Task: estimate the PBEsol on HSE06 geometries result for Zn on Ga's site next to Zn on Ga's site in wurtzite GaN [P63mc] (charge 0, spin 1, about Cs symmetry, nucleus: Ga with 4 N at 1.92 to 1.95 Å, 3.7 Å from the atom with the most spin, mean of 2 alike) (remark: probably depends on the cell's size).
Answer: ⁶⁹Ga nuclear quadrupole coupling eQV_zz/h -6.35 MHz and Voronoi spin population of the atom 0.000 electrons

Q: What does r2SCAN on HSE06 geometries give for a Tc dopant on a Ga site in beta-Ga2O3 [C2/m] (charge +2, spin 1, on the Ga site with 6 O at a mean 2.00 Å, about C1 symmetry, nucleus: Ga with 4 O at 1.81 to 1.91 Å, 3.41 Å from the atom with the most spin)?
A: The ⁶⁹Ga nuclear quadrupole coupling eQV_zz/h is 30.6 MHz and the Voronoi spin population of the atom is 0.006 electrons.